Simulation summary

formula	case	theory	Si-O WBO (bond to leaving group)	IAO partial charge of the central Si [e]	IAO partial charge of the leaving oxygen atom [e]
second transition state in the aqueous cleavage of the Si-O bond of Si(OH)3-OB(OH)3⁻ (a cluster model of borosilicate glass) by H3PO4 with H3O⁺	3 further explicit waters, etchant at 1 mol/L, its parts already together, associative path; at this point: H transfer	ωB97M-V/SMD//B3LYP-D4	0.59	1.88	-0.80